Computed values

Task: estimate the r2SCAN result for the (0001) face of trigonal ZnGeTeO$_6$ (P321, trigonal).
Answer: specific surface energy 0.9 J/m²

Task: estimate the r2SCAN, against HSE06's band edges result for hydrogen in an interstitial position in trigonal Cu$_2$Mg$_2$Ca$_3$P$_4$ (P$\bar{3}$m1, trigonal).
Answer: donor ionisation energy (E$_C$ − E$_D$) 0.95 eV, distance of the deepest charge transition level from the closer band edge 0.02 eV, defect acceptor level above the valence band edge 0.02 eV and formation energy of interstitial H⁺ with the Fermi level at the valence band maximum 1.48 eV